First-principles data

With DFT (PBEsol), we obtain for Co6PdGe4 (P3m1) a bulk elastic modulus of 176 GPa.
Calculations on the nickel vanadium sulfide NiV2S4 (C2/m) with MACE-MPA-0 (machine-learned potential) yield a bulk elastic modulus of 81 GPa.
Calculations on the Ta-Mo compound Ta3Mo4 (R3m) with EAM (force field) yield a bulk elastic modulus of 233 GPa.
With PET-OMat-S (machine-learned potential), we obtain for the Ba-Mg-Hg compound Ba6MgHg (I4/mmm) a bulk elastic modulus of 11 GPa.
With PET-OMat-S (machine-learned potential), we obtain for the Mo-W-Ir-In compound MoWIr4In2 (P4/mmm) a bulk elastic modulus of 228 GPa.
With MACE-MPA-0 (machine-learned potential), we obtain for the Ti-Mo compound TiMo2 (Fd-3m) a bulk elastic modulus of 207 GPa.
With DFT (r2SCAN), we obtain for the Ta-Co-Pt-Al compound TaCoPtAl5 (Pmm2) a bulk elastic modulus of 158 GPa.
With DFT (PBEsol), we obtain for the In-Mo-Ir compound InMoIr2 (P4/mmm) a bulk elastic modulus of 248 GPa.
With PET-OMAD-S (machine-learned potential), we obtain for the Cu-In-Sn compound Cu12InSn2 (I4/m) a bulk elastic modulus of 119 GPa.
Calculations on the Zn-Ni compound ZnNi5 (R32) with PET-OMat-S (machine-learned potential) yield a bulk elastic modulus of 182 GPa.
Calculations on Ti3MoPb2 (Cmmm) with DFT (PBEsol) yield a bulk elastic modulus of 127 GPa.
With PET-OMAD-S (machine-learned potential), we obtain for the sodium lithium lanthanum phosphide NaLi2LaP2 (P-3m1) a bulk elastic modulus of 49 GPa.
With PET-OMAD-S (machine-learned potential), we obtain for BaIn6Si2 (P4/mmm) a bulk elastic modulus of 43 GPa.
With PET-OMat-S (machine-learned potential), we obtain for LiAgScAlS4 (I-4) (on the lattice of LiAgAlGaS4) a bulk elastic modulus of 60 GPa.
Calculations on the Fe-Mo compound Fe3Mo (Pm-3n) with PET-OMat-S (machine-learned potential) yield a bulk elastic modulus of 198 GPa.
Calculations on the Pt-Pd-Au compound PtPd2Au (P4/mmm) with DFT (PBEsol) yield a bulk elastic modulus of 216 GPa.
Calculations on In5PAs3Sb (Imm2) with DFT (r2SCAN) yield a bulk elastic modulus of 56 GPa.
Calculations on GePb11 (P31m) with PET-OMAD-S (machine-learned potential) yield a bulk elastic modulus of 30 GPa.
With DFT (PBEsol), we obtain for HfTiCu (Cmmm) a bulk elastic modulus of 131 GPa.
Calculations on La2TbAg (P4/mmm) with MACE-MPA-0 (machine-learned potential) yield a bulk elastic modulus of 36 GPa.
With DFT (PBEsol), we obtain for the yttrium nitride Y5N (R-3m) a bulk elastic modulus of 56 GPa.
Calculations on PtSiGe (I-4) with MACE-MPA-0 (machine-learned potential) yield a bulk elastic modulus of 141 GPa.
Calculations on the strontium scandium silver telluride SrScAgTe3 (P21/m) with DFT (PBEsol) yield a bulk elastic modulus of 40 GPa.
Calculations on the rubidium potassium sodium phosphide RbKNaP (P63mc) with DFT (r2SCAN) yield a bulk elastic modulus of 17 GPa.